Simulation summary

| formula | symmetry | system | theory | remark | CRTA conductivity divided by the bulk value at identical τ |
|---|---|---|---|---|---|
| cubic copper | No. 225 | unsupported (111) film with a thickness of 0.62 nm, made, 3 atomic planes, ordered array of 9 O adatoms per nm² on the upper surface, at 300 K, current flow in the [1-21] direction | DFT (r2SCAN) | not checked against measurements; magnetic here, unlike the bulk, perhaps spuriously; functionals differ widely on its moments | 0.386 |